DFT results

| compound | space group | system | theory | result |
|---|---|---|---|---|
| SrAu3Sn2 | P-1 | neutral Au vacancy (12-fold site), 24-atom cell | PBEsol | mean density of states in a window of roughly ±0.4 eV centred on EF 0.352 states/eV per atom |
| V12Mo2SiGe | Fm-3 | - | LDA | mean density of states in a window of roughly ±0.4 eV centred on EF 0.989 states/eV per atom |
| (112̄0) B4 Hf1 Ta1 surface | P6/mmm, hexagonal | 7.8 Å film | PBEsol | mean density of states in a window of roughly ±0.2 eV centred on EF 0.214 states/eV per atom |
| Al1 Co2 Ru1 | Fm3̄m, cubic | - | r2SCAN | mean density of states in a window of roughly ±0.2 eV centred on EF 0.296 states/eV per atom; average vF 6.841 10⁵ m/s; spin polarization around the Fermi energy 22.46 %; G_Hill 102.3 GPa; aggregate Young's modulus Y (VRH) 263.5 GPa; elastic tensor component C11 285.4 GPa |
| K2 O3 S1 W1 | P1̄, triclinic | Nb dopant on a W site, 1 in 4 | TASK | total spin moment per cell 1 Bohr magnetons; largest single-site spin moment (m_max) 0.386 Bohr magnetons |
| PdZrSb2 | P4/nmm | (100) surface, 8.5 Å film | HSE12s+SOC | mean density of states in a window of roughly ±0.2 eV centred on EF 0.517 states/eV per atom |
| Co2 Ni5 Pd2 | C2/m, monoclinic | - | MACE-MPA-0 (machine-learned potential) | bulk modulus K 193 GPa |
| Ag7 Ba2 Mg1 | P4̄m2, tetragonal | neutral Mg on the Ag site (site 4 of 5), 30-atom cell | r2SCAN | mean density of states in a window of roughly ±0.4 eV centred on EF 0.411 states/eV per atom |